With PBE+D4, we obtain for InGaSe₂ (#186) (remark: without LO-TO splitting) a highest Γ-point phonon frequency of 250 cm⁻¹. With PBE+D3(BJ), we obtain for Ga3As2Bi (I-4m2) a mean atomic volume of 26 A^3/atom. Calculations on MnCoPtNi (#47) (+4.5% biaxial strain in the (001) plane) with r2SCAN meta-GGA yield a net magnetic moment μ of 1.7 μB/atom. With DFT (PBEsol), we obtain for PbCdS₂ (#166) (on the lattice of PbCdSe2) (remark: without LO-TO splitting) a highest Γ-point phonon frequency of 214 cm⁻¹. With r2SCAN meta-GGA, we obtain for RbMn2F5 (Imma) a highest spin moment of any atom of 4.600 μB. Calculations on rock-salt InN (#225) with SevenNet-0 (machine-learned potential) yield a Hill-averaged shear modulus GH of 68.11 GPa, a Young's modulus (Voigt–Reuss–Hill average) of 179.5 GPa, an elastic modulus C11 of 236.3 GPa, an elastic modulus C12 of 128.5 GPa, an elastic modulus C44 of 79.65 GPa and a VRH Poisson's ratio of 0.318. Calculations on Re₂WTiTe₈ (#6) (at 1 GPa) with PBE+D3(BJ) yield a mean atomic volume of 24 A^3/atom. With DFT (PBE), we obtain for CdHgS₂ (#160) (remark: without LO-TO splitting) a highest Γ-point phonon frequency of 275 cm⁻¹.